With PET-OMat-S (machine-learned potential), we obtain for TiMnIrSn (F-43m, no. 216) a lowest q = 0 optical phonon frequency ν<sub>opt</sub> (minus sign if imaginary) of 185.3 1/cm.

With PET-OMAD-S (machine-learned potential), we obtain for Sc3Rh2In3 (P-62m) a lowest q = 0 optical phonon frequency ν<sub>opt</sub> (minus sign if imaginary) of 100.1 1/cm.

Calculations on Y3CoTe (P21/m) with PET-OMat-S (machine-learned potential) yield a lowest q = 0 optical phonon frequency ν<sub>opt</sub> (minus sign if imaginary) of 64.97 1/cm.

Calculations on CaMg<sub>6</sub>Y<sub>2</sub> (P6/mmm, no. 191) with DFT-PBEsol yield a lowest q = 0 optical phonon frequency ν<sub>opt</sub> (minus sign if imaginary) of 86.25 1/cm.